HSE06 run on monoclinic IGZO (P2/m, #10), Cr substitutional on Ga, Ga and Zn ordered in rows, charge +1, spin 1, about Cs symmetry, nucleus: In with 6 O at 2.16 to 2.27 Å, 3.61 Å from the atom with the most spin finished: CQ(¹¹⁵In) = 210 MHz, quadrupolar asymmetry parameter ηQ = 0.52, Voronoi spin population of the atom = 0.003 electrons, Ns↑ − Ns↓ in the atom's PAW sphere = 0.001 electrons, l = 1 component of the spin population in the atom's PAW sphere = 0.002 electrons
r²SCAN on HSE06 geometries run on bixbyite indium(III) oxide, Fe substitutional on In, charge +1, spin 2, on the In site with 6 O at a mean 2.19 Å, about C2 symmetry, nucleus: In with 6 O at 2.12 to 2.29 Å, 3.33 Å from the atom with the most spin, mean of 2 alike (remark: the sign means little, as η is near 1) finished: CQ(¹¹⁵In) = 116 MHz